PBEsol predicts that (Zn, Mo)-codoped t-ZrO2 (P42/nmc) with dopants on 6.25% and 6.25% of cation sites, respectively (stress-free, one quasi-random Zr28Zn2Mo2O64 cell) (remark: the same calculation in r2SCAN+rVV10 missed its lab check; the tetragonal cell is distorted, and is tetragonal only on average) has an energy relative to the polar Pca21 phase of -1.9 meV per formula unit.
r2SCAN gives (Sc, V)-codoped t-HfO2 (P42/nmc) with dopants on 9.38% and 9.38% of cation sites, respectively (stress-free, one quasi-random Hf26Sc3V3O64 cell) (remark: the same calculation in r2SCAN+rVV10 missed its lab check; the tetragonal cell is distorted, and is tetragonal only on average) an energy relative to the polar Pca21 phase of -4.6 meV per formula unit.